Computed values

Hg11Te13 (space group P-42m), no spin | r2SCAN+rVV10 | theoretical density 7.49 g/cm³ | atomisation energy per atom 1.75 eV/atom | DOS at EF 0.375 per eV per atom